DFT results

Zr3TiS4Se4, freestanding sheet by BLYP (remark: doubtful: it includes the strain energy of another functional's geometry) -> mixing energy relative to isostructural TiSSe and ZrSSe sheets 9.887 meV per atom